Simulation summary

Compound & Space group & Method & Result \\
\hline
monoclinic As1 La4 S2 Sn1 & No. 10 & r²SCAN+rVV10 & unscreened free-electron (Drude) plasma energy 3.02 eV; lowest of the three principal unscreened plasma energies 2.95 eV; lowest plasmon energy ħω_pl 11.64 eV; solar absorptance αs (opaque) 65 %; luminous transmittance of a 10 nm thick film 49 %; hyperbolic bandwidth 0.00 eV \\
monoclinic Pd3 Rh1 Si4 & No. 6 & DFT-r2SCAN & unscreened free-electron (Drude) plasma energy 4.63 eV; lowest of the three principal unscreened plasma energies 3.38 eV; lowest plasmon energy ħω_pl 20.16 eV; solar absorptance αs (opaque) 50 %; luminous transmittance of a 10 nm thick film 27 %; hyperbolic bandwidth 0.00 eV \\
orthorhombic Ir4 Ta3 W1 & No. 47 & DFT-r2SCAN & unscreened free-electron (Drude) plasma energy 6.14 eV; lowest of the three principal unscreened plasma energies 5.51 eV; lowest plasmon energy ħω_pl 13.91 eV; solar absorptance αs (opaque) 40 %; luminous transmittance of a 10 nm thick film 20 %; hyperbolic bandwidth 0.00 eV \\
tetragonal Ag1 Au1 Hf4 & No. 123 & DFT-r2SCAN & unscreened free-electron (Drude) plasma energy 3.64 eV; lowest of the three principal unscreened plasma energies 3.13 eV; lowest plasmon energy ħω_pl 13.52 eV; solar absorptance αs (opaque) 45 %; luminous transmittance of a 10 nm thick film 23 %; hyperbolic bandwidth 0.00 eV \\
hexagonal Au5 Sb1 & No. 189 & DFT-r2SCAN & unscreened free-electron (Drude) plasma energy 5.93 eV; lowest of the three principal unscreened plasma energies 5.48 eV; −Re(ε)/Im(ε) at a wavelength of 633 nm 0.81; solar absorptance αs (opaque) 30 %; luminous transmittance of a 10 nm thick film 22 %; hyperbolic bandwidth 0.00 eV \\
NdOs4P12 & Im-3 & DFT-r2SCAN & unscreened free-electron (Drude) plasma energy 1.68 eV; lowest plasmon energy ħω_pl 20.86 eV; solar absorptance αs (opaque) 60 %; luminous transmittance of a 10 nm thick film 31 %; mean imaginary dielectric constant ε₂ due to interband transitions at wavelengths of 800 to 2500 nm 7.4 \\
trigonal Hf1 Nb1 Te4 & No. 164 & r²SCAN+rVV10 & unscreened free-electron (Drude) plasma energy 2.76 eV; lowest of the three principal unscreened plasma energies 0.68 eV; lowest plasmon energy ħω_pl 17.92 eV; solar absorptance αs (opaque) 56 %; luminous transmittance of a 10 nm thick film 54 %; hyperbolic bandwidth 0.17 eV \\
tetragonal As1 Au5 Mg1 & No. 123 & DFT-r2SCAN & unscreened free-electron (Drude) plasma energy 7.08 eV; lowest of the three principal unscreened plasma energies 6.92 eV; −Re(ε)/Im(ε) at a wavelength of 633 nm 1.3; solar absorptance αs (opaque) 24 %; luminous transmittance of a 10 nm thick film 31 %; hyperbolic bandwidth 0.00 eV \\
rhombohedral Al6 Ga12 Mg1 & No. 148 & DFT-r2SCAN & unscreened free-electron (Drude) plasma energy 8.84 eV; lowest of the three principal unscreened plasma energies 8.75 eV; lowest plasmon energy ħω_pl 14.28 eV; −Re(ε)/Im(ε) at a wavelength of 633 nm 3.4; solar absorptance αs (opaque) 7 %; luminous transmittance of a 10 nm thick film 8 % \\
Sc2CoAu & P4/mmm & DFT-r2SCAN & unscreened free-electron (Drude) plasma energy 4.69 eV; lowest of the three principal unscreened plasma energies 2.40 eV; lowest plasmon energy ħω_pl 12.72 eV; solar absorptance αs (opaque) 45 %; luminous transmittance of a 10 nm thick film 33 %; hyperbolic bandwidth 0.27 eV \\
cubic Ba1 Rh4 Y1 & No. 216 & DFT-r2SCAN & unscreened free-electron (Drude) plasma energy 4.27 eV; lowest plasmon energy ħω_pl 8.82 eV; −Re(ε)/Im(ε) at a wavelength of 633 nm 0.63; solar absorptance αs (opaque) 36 %; luminous transmittance of a 10 nm thick film 29 %; mean imaginary dielectric constant ε₂ due to interband transitions at wavelengths of 800 to 2500 nm 50 \\
orthorhombic Al4 Cu1 Pt1 Y2 & No. 38 & DFT-r2SCAN & unscreened free-electron (Drude) plasma energy 3.41 eV; lowest of the three principal unscreened plasma energies 2.35 eV; lowest plasmon energy ħω_pl 15.15 eV; −Re(ε)/Im(ε) at a wavelength of 633 nm 0.00; solar absorptance αs (opaque) 45 %; luminous transmittance of a 10 nm thick film 21 % \\
tetragonal Cr1 Mn1 V2 & No. 123 & DFT-r2SCAN & unscreened free-electron (Drude) plasma energy 5.08 eV; lowest of the three principal unscreened plasma energies 5.03 eV; lowest plasmon energy ħω_pl 10.24 eV; solar absorptance αs (opaque) 44 %; luminous transmittance of a 10 nm thick film 19 %; hyperbolic bandwidth 0.00 eV \\
hexagonal As1 Pt1 Sr1 & No. 194 & DFT-r2SCAN & unscreened free-electron (Drude) plasma energy 4.79 eV; lowest of the three principal unscreened plasma energies 1.41 eV; lowest plasmon energy ħω_pl 3.34 eV; extent of the optically clear region above the plasmon energy 0.00 eV; −Re(ε)/Im(ε) at a wavelength of 633 nm 0.98; solar absorptance αs (opaque) 49 % \\
Ru2GaP & P4/mmm & DFT-r2SCAN & unscreened free-electron (Drude) plasma energy 6.21 eV; lowest of the three principal unscreened plasma energies 5.19 eV; lowest plasmon energy ħω_pl 22.13 eV; solar absorptance αs (opaque) 45 %; luminous transmittance of a 10 nm thick film 21 %; hyperbolic bandwidth 0.00 eV \\
tetragonal Hf2 Mg1 & No. 139 & DFT-r2SCAN & unscreened free-electron (Drude) plasma energy 3.00 eV; lowest of the three principal unscreened plasma energies 2.51 eV; lowest plasmon energy ħω_pl 15.54 eV; solar absorptance αs (opaque) 42 %; luminous transmittance of a 10 nm thick film 19 %; hyperbolic bandwidth 0.00 eV \\